First-principles data

Q: What does LAK on r²SCAN geometries give for an O atom (bonded to 4 In; 3.64 Å from the defect) at interstitial H (charge -1; as H on metal; nearest metals In at 1.9 Å, In at 2.0 Å, In at 2.3 Å, Ga at 3.2 Å and In at 3.3 Å) in amorphous In-Ga oxide (In:Ga = 2:1) (remark: such values missed their lab check; a learned potential made the glass; usually not the lowest form at this charge)?
A: The ¹⁷O quadrupolar coupling constant C_Q is -1.55 MHz.

Task: estimate the LAK on r²SCAN geometries result for an O atom (bonded to 2 Ga and 1 Zn at 1.83 to 1.91 Å) (the lower in coupling of 2 such) in a-Ga-Zn-O (cation ratio Ga:Zn = 5:1) (quenched sample no. 6, free of defects) (remark: such values missed their lab check; a learned potential made the glass).
Answer: ¹⁷O quadrupolar coupling constant C_Q 4.52 MHz

Task: estimate the LAK on r²SCAN geometries result for an O atom (bonded to 1 In and 2 Ga; 3.24 Å from the defect) at interstitial H (charge -1; as H on metal; nearest metals Ga at 1.5 Å, In at 2.3 Å, Ga at 3.2 Å, In at 3.3 Å and Ga at 3.3 Å) in amorphous In-Ga oxide (In:Ga = 1:1) (remark: such values missed their lab check; a learned potential made the glass; usually not the lowest form at this charge).
Answer: ¹⁷O quadrupolar coupling constant C_Q 5.51 MHz

Q: What does DFT (r2SCAN) give for an O atom (bonded to 4 In; 2.47 Å from the defect) at an O vacancy (charge +2; the missing O was bonded to 4 In; nearest metals In at 2.1 Å, In at 2.2 Å, In at 2.5 Å, In at 2.7 Å and In at 3.0 Å) in amorphous In-Ga-Zn oxide (In:Ga:Zn = 10:1:1) (remark: such values missed their lab check; a learned potential made the glass; includes a lasting rearrangement of the glass)?
A: The ¹⁷O quadrupolar coupling constant C_Q is -1.33 MHz and the asymmetry parameter of the nuclear quadrupole interaction is 0.77.

Task: estimate the LAK on r²SCAN geometries result for an O atom (bonded to 1 In, 1 Ga and 1 Zn; 2.66 Å from the defect) at interstitial H (charge +1; as a hydroxyl; nearest metals Ga at 2.4 Å, In at 2.8 Å, Ga at 2.8 Å, Ga at 3.0 Å and In at 3.1 Å) in amorphous In-Ga-Zn oxide (In:Ga:Zn = 1:4:1) (remark: such values missed their lab check; a learned potential made the glass).
Answer: ¹⁷O quadrupolar coupling constant C_Q -3.76 MHz

Q: What does LAK on r²SCAN geometries give for an O atom (bonded to 2 In and 1 Ga; 3.88 Å from the defect) at an O vacancy with one H 4.3 Å away (charge +1; as H on metal; the missing O was bonded to 2 In and 1 Ga; the metals nearest to the vacant site are Ga at 1.9 Å, In at 2.4 Å, In at 2.9 Å, Zn at 3.3 Å and Zn at 4.0 Å) in amorphous InGaZnO4 of low density (4.75 g/cm³) (remark: such values missed their lab check; a learned potential made the glass)?
A: The ¹⁷O quadrupolar coupling constant C_Q is 2.97 MHz.

Q: What does r²SCAN with semicore states give for an O atom (bonded to 3 Ga at 1.83 to 1.87 Å) in amorphous-phase Ga2O3 (quenched sample no. 5, free of defects) (remark: such values missed their lab check; a learned potential made the glass)?
A: The ¹⁷O quadrupolar coupling constant C_Q is 6.42 MHz.

Task: estimate the LAK on r²SCAN geometries result for an O atom (bonded to 2 In and 2 Zn at 1.88 to 2.17 Å) in a-In-Zn-O (cation ratio In:Zn = 1:5) (quenched sample no. 3, free of defects) (remark: such values missed their lab check; a learned potential made the glass).
Answer: ¹⁷O quadrupolar coupling constant C_Q -1.85 MHz

Task: estimate the r²SCAN with semicore states result for an O atom (bonded to 3 In at 2.07 to 2.15 Å) in amorphous In-Zn oxide (In:Zn = 5:1) (defect-free, quenched sample 6) (remark: such values missed their lab check; a learned potential made the glass).
Answer: ¹⁷O quadrupolar coupling constant C_Q 4.09 MHz

Task: estimate the LAK on r²SCAN geometries result for an O atom (bonded to 2 Ga and 2 Zn; 3.90 Å from the defect) at interstitial H (charge -1; as H on metal; nearest metals In at 1.8 Å, Zn at 1.9 Å, Ga at 2.3 Å, In at 2.6 Å and In at 3.5 Å) in amorphous 2:3:1 indium-gallium-zinc oxide (remark: such values missed their lab check; a learned potential made the glass; usually not the lowest form at this charge; includes a lasting rearrangement of the glass).
Answer: ¹⁷O quadrupolar coupling constant C_Q 3.34 MHz

Task: estimate the r²SCAN with semicore states result for an O atom (bonded to 1 In and 2 Ga at 1.79 to 2.04 Å) in amorphous 3:2:1 indium-gallium-zinc oxide (quenched sample no. 7, free of defects) (remark: such values missed their lab check; a learned potential made the glass).
Answer: ¹⁷O quadrupolar coupling constant C_Q 6.07 MHz

Task: estimate the LAK on r²SCAN geometries result for an O atom (bonded to 2 In and 3 Zn at 1.97 to 2.53 Å) in a-In-Zn-O (cation ratio In:Zn = 1:2) (quenched sample no. 7, free of defects) (remark: such values missed their lab check; a learned potential made the glass).
Answer: ¹⁷O quadrupolar coupling constant C_Q -2.29 MHz

Task: estimate the HSE06 on r²SCAN geometries result for an O atom (bonded to 2 Ga; to 1 In and 2 Ga without the defect; 1.42 Å from the defect) at an O vacancy (charge +2; the missing O was bonded to 3 Ga; nearest metals Ga at 1.9 Å, Ga at 2.2 Å, Ga at 2.8 Å, Ga at 3.0 Å and Ga at 3.3 Å) in a-In-Ga-O (cation ratio In:Ga = 1:5) (remark: such values missed their lab check; a learned potential made the glass; includes a lasting rearrangement of the glass).
Answer: ¹⁷O quadrupolar coupling constant C_Q 4.47 MHz

Q: What does HSE06 on r²SCAN geometries give for an O atom (bonded to 3 Ga; 2.71 Å from the defect) at interstitial H (charge +1; as a hydroxyl; nearest metals Ga at 2.4 Å, Ga at 2.5 Å, In at 2.6 Å, Ga at 2.9 Å and In at 3.3 Å) in a-In-Ga-O (cation ratio In:Ga = 1:2) (remark: such values missed their lab check; a learned potential made the glass; includes a lasting rearrangement of the glass)?
A: The ¹⁷O quadrupolar coupling constant C_Q is 5.21 MHz.

Task: estimate the LAK on r²SCAN geometries result for an O atom (neighbours Zn at 1.95 Å (which has 4 O), Zn at 1.99 Å (4 O), In at 2.11 Å (5 O), Zn at 2.21 Å (5 O); 3.24 Å from the defect) at an O vacancy holding one H (charge -1; as H on metal; the missing O was bonded to 1 In and 2 Zn; nearest metals Zn at 1.8 Å, In at 2.4 Å, Zn at 2.4 Å, In at 3.4 Å and Zn at 3.7 Å) in a-In-Zn-O (cation ratio In:Zn = 1:1) (remark: such values missed their lab check; a learned potential made the glass; it may ionize in a larger cell; metals trap two of the electrons, and in HSE06 such forms are almost never as stable as charge +1; the sign means little, as η is near 1).
Answer: ¹⁷O quadrupolar coupling constant C_Q -3.07 MHz and asymmetry parameter of the nuclear quadrupole interaction 0.95

Task: estimate the r²SCAN with semicore states result for an O atom (bonded to 2 Ga and 1 Zn at 1.83 to 1.98 Å) in a-Ga-Zn-O (cation ratio Ga:Zn = 2:1) (quenched sample no. 4, free of defects) (remark: such values missed their lab check; a learned potential made the glass).
Answer: ¹⁷O quadrupolar coupling constant C_Q 4.92 MHz

Task: estimate the LAK on r²SCAN geometries result for an O atom (neighbours Zn at 1.94 Å (which has 3 O), Zn at 2.10 Å (4 O), In at 2.11 Å (5 O), In at 2.12 Å (5 O); 3.13 Å from the defect) at an O vacancy holding one H (charge +1; as H on metal; the missing O was bonded to 3 In and 1 Zn; nearest metals In at 2.1 Å, In at 2.2 Å, Zn at 2.6 Å, In at 2.7 Å and Zn at 2.9 Å) in amorphous 3:1:1 indium-gallium-zinc oxide (remark: such values missed their lab check; a learned potential made the glass).
Answer: ¹⁷O quadrupolar coupling constant C_Q -2.28 MHz and asymmetry parameter of the nuclear quadrupole interaction 0.55

Q: What does r²SCAN with semicore states give for an O atom (bonded to 2 In and 1 Ga at 1.80 to 2.31 Å) in amorphous 4:1:1 indium-gallium-zinc oxide (quenched sample no. 6, free of defects) (remark: such values missed their lab check; a learned potential made the glass)?
A: The ¹⁷O quadrupolar coupling constant C_Q is 2.08 MHz.

Q: What does HSE06 on r²SCAN geometries give for an O atom (bonded to 1 Ga and 3 Zn; 3.61 Å from the defect) at an O vacancy (charge 0; the missing O was bonded to 1 Ga and 2 Zn; nearest metals Zn at 1.4 Å, Ga at 1.7 Å, Zn at 1.9 Å, Ga at 3.1 Å and Ga at 3.4 Å) in a-Ga-Zn-O (cation ratio Ga:Zn = 1:1) (remark: such values missed their lab check; a learned potential made the glass)?
A: The ¹⁷O quadrupolar coupling constant C_Q is -3.42 MHz.

Task: estimate the LAK on r²SCAN geometries result for an O atom (bonded to 3 In and 1 Zn at 2.11 to 2.26 Å) in amorphous In-Zn oxide (In:Zn = 2:1) (defect-free, quenched sample 7) (remark: such values missed their lab check; a learned potential made the glass).
Answer: ¹⁷O quadrupolar coupling constant C_Q 2.41 MHz

Q: What does LAK on r²SCAN geometries give for an O atom (of a hydroxyl; neighbours In at 2.24 Å (which has 6 O), In at 2.40 Å (6 O), In at 2.47 Å (6 O); H at 0.977 Å; 0.98 Å from the defect) at interstitial H (charge +1; as a hydroxyl; nearest metals In at 2.4 Å, In at 2.6 Å, In at 2.6 Å, In at 2.8 Å and In at 2.9 Å) in amorphous In-Ga oxide (In:Ga = 3:1) (remark: such values missed their lab check; a learned potential made the glass)?
A: The ¹⁷O quadrupolar coupling constant C_Q is -6.33 MHz and the asymmetry parameter of the nuclear quadrupole interaction is 0.67.

Task: estimate the HSE06 on r²SCAN geometries result for an O atom (bonded to 1 In, 1 Ga and 2 Zn; 2.82 Å from the defect) at an O vacancy holding one H (charge -1; as H on metal; the missing O was bonded to 2 In and 1 Ga; nearest metals Ga at 2.0 Å, In at 2.4 Å, In at 2.4 Å, Zn at 3.1 Å and Ga at 3.1 Å) in amorphous 2:1:3 indium-gallium-zinc oxide (remark: such values missed their lab check; a learned potential made the glass; it may ionize in a larger cell; metals trap two of the electrons, and in HSE06 such forms are almost never as stable as charge +1; includes a lasting rearrangement of the glass).
Answer: ¹⁷O quadrupolar coupling constant C_Q -2.55 MHz

Q: What does HSE06 on r²SCAN geometries give for an O atom (bonded to 2 In and 2 Zn; 3.83 Å from the defect) at interstitial H (charge -1; as a hydroxyl; nearest metals Zn at 2.4 Å, Zn at 2.4 Å, In at 2.6 Å, In at 2.7 Å and Ga at 3.1 Å) in amorphous 5:1:6 indium-gallium-zinc oxide (remark: such values missed their lab check; a learned potential made the glass; it may ionize in a larger cell; metals trap two of the electrons, and in HSE06 such forms are almost never as stable as charge +1)?
A: The ¹⁷O quadrupolar coupling constant C_Q is -2.10 MHz.

Q: What does DFT (r2SCAN) give for an O atom (bonded to 2 In and 1 Ga; 3.85 Å from the defect) at an O vacancy with one H 3.7 Å away (charge -1; as H on metal; the missing O was bonded to 1 In, 1 Ga and 1 Zn; the metals nearest to the vacant site are In at 2.2 Å, In at 2.6 Å, Ga at 3.3 Å, Zn at 3.6 Å and Ga at 3.8 Å) in amorphous 2:1:1 indium-gallium-zinc oxide (remark: such values missed their lab check; a learned potential made the glass; it may ionize in a larger cell; metals trap two of the electrons, and in HSE06 such forms are almost never as stable as charge +1; includes a lasting rearrangement of the glass)?
A: The ¹⁷O quadrupolar coupling constant C_Q is 4.85 MHz and the asymmetry parameter of the nuclear quadrupole interaction is 0.52.

Q: What does HSE06 on r²SCAN geometries give for an O atom (neighbours In at 2.04 Å (which has 5 O), In at 2.06 Å (6 O), In at 2.07 Å (5 O); 2.57 Å from the defect) at an O vacancy holding one H (charge +1; as H on metal; the missing O was bonded to 4 In; nearest metals In at 2.1 Å, In at 2.1 Å, In at 2.4 Å, In at 2.5 Å and In at 3.5 Å) in amorphous-phase In2O3 (remark: such values missed their lab check; a learned potential made the glass)?
A: The ¹⁷O quadrupolar coupling constant C_Q is 5.96 MHz and the asymmetry parameter of the nuclear quadrupole interaction is 0.27.

Q: What does HSE06 on r²SCAN geometries give for an O atom (bonded to 1 In and 2 Ga; 2.77 Å from the defect) at an O vacancy (charge +2; the missing O was bonded to 1 In and 2 Ga; nearest metals Ga at 2.4 Å, In at 2.5 Å, Ga at 2.5 Å, Zn at 2.9 Å and Zn at 3.3 Å) in amorphous 1:3:2 indium-gallium-zinc oxide (remark: such values missed their lab check; a learned potential made the glass)?
A: The ¹⁷O quadrupolar coupling constant C_Q is 6.18 MHz.

Q: What does DFT (r2SCAN) give for an O atom (bonded to 2 In and 1 Ga; 3.34 Å from the defect) at interstitial H (charge -1; as H on metal; nearest metals Zn at 1.7 Å, Ga at 1.7 Å, Zn at 2.6 Å, Ga at 3.2 Å and In at 3.3 Å) in amorphous 1:1:2 indium-gallium-zinc oxide (remark: such values missed their lab check; a learned potential made the glass; usually not the lowest form at this charge; includes a lasting rearrangement of the glass)?
A: The ¹⁷O quadrupolar coupling constant C_Q is 4.77 MHz and the asymmetry parameter of the nuclear quadrupole interaction is 0.61.

Task: estimate the LAK on r²SCAN geometries result for an O atom (bonded to 4 Zn; 2.99 Å from the defect) at interstitial H (charge -1; as H on metal; nearest metals Zn at 1.7 Å, Zn at 2.0 Å, Zn at 2.4 Å, Zn at 2.5 Å and Zn at 2.9 Å) in a-Ga-Zn-O (cation ratio Ga:Zn = 1:5) (remark: such values missed their lab check; a learned potential made the glass; usually not the lowest form at this charge).
Answer: ¹⁷O quadrupolar coupling constant C_Q -1.21 MHz

Q: What does DFT (r2SCAN) give for an O atom (bonded to 1 Ga and 3 Zn; to 1 Ga and 2 Zn without the defect; 3.46 Å from the defect) at interstitial H (charge -1; as a hydroxyl; nearest metals Zn at 2.6 Å, Zn at 2.7 Å, Zn at 2.9 Å, Ga at 3.0 Å and In at 3.2 Å) in amorphous 1:3:6 indium-gallium-zinc oxide (remark: such values missed their lab check; a learned potential made the glass; it may ionize in a larger cell; metals trap two of the electrons, and in HSE06 such forms are almost never as stable as charge +1)?
A: The ¹⁷O quadrupolar coupling constant C_Q is 3.73 MHz and the asymmetry parameter of the nuclear quadrupole interaction is 0.49.

Q: What does DFT (r2SCAN) give for an O atom (bonded to 3 In and 1 Zn; 3.80 Å from the defect) at an O vacancy with one H 3.6 Å away (charge -1; as H on metal; the missing O was bonded to 3 In and 1 Ga; the metals nearest to the vacant site are Zn at 1.5 Å, Ga at 1.6 Å, In at 2.5 Å, Zn at 2.8 Å and Zn at 3.5 Å) in amorphous 3:1:2 indium-gallium-zinc oxide (remark: such values missed their lab check; a learned potential made the glass; it may ionize in a larger cell; metals trap two of the electrons, and in HSE06 such forms are almost never as stable as charge +1)?
A: The ¹⁷O quadrupolar coupling constant C_Q is 1.04 MHz and the asymmetry parameter of the nuclear quadrupole interaction is 0.86.

Q: What does HSE06 on r²SCAN geometries give for an O atom (bonded to 3 In and 1 Ga; 3.96 Å from the defect) at interstitial H (charge -1; as H on metal; nearest metals In at 1.8 Å, In at 1.9 Å, Zn at 2.7 Å, Zn at 3.4 Å and In at 3.4 Å) in amorphous 5:1:3 indium-gallium-zinc oxide (remark: such values missed their lab check; a learned potential made the glass; usually not the lowest form at this charge; includes a lasting rearrangement of the glass)?
A: The ¹⁷O quadrupolar coupling constant C_Q is -3.22 MHz.

Task: estimate the DFT (r2SCAN) result for an O atom (bonded to 1 Ga and 3 Zn; 3.01 Å from the defect) at interstitial H (charge +1; as a hydroxyl; nearest metals Zn at 2.3 Å, Ga at 2.5 Å, Zn at 2.5 Å, In at 2.7 Å and Ga at 2.9 Å) in amorphous 2:1:2 indium-gallium-zinc oxide (remark: such values missed their lab check; a learned potential made the glass).
Answer: ¹⁷O quadrupolar coupling constant C_Q 3.09 MHz and asymmetry parameter of the nuclear quadrupole interaction 0.73